Calculated properties

compound & case & theory & remark & binding energy offset of the zinc 2p3/2 photoemission peak from the substrate's own peak [eV] & Zn 2p3/2 core-level shift excluding final-state screening, relative to the same line of the substrate [eV] & core-hole screening contribution to the Zn 2p3/2 BE shift relative to the substrate signal [eV] \\
\hline
bare wurtzite ZnO(10$\bar{1}$0) surface & surface Zn atom (bonded to 3 O, and to F of the adsorbate; level with the adsorbate-free surface's top heavy atom; Zn-O 1.93 to 2.08 Å, Zn-adsorbate F 1.94 Å) beside reacted HF (split into F (on Zn) and H (on O)), 0.75 nm⁻² coverage & r²SCAN ΔSCF on r²SCAN+rVV10 geometries & its lab check passed, but had no case like this; other products may be lower & 0.79 & 0.39 & 0.40 \\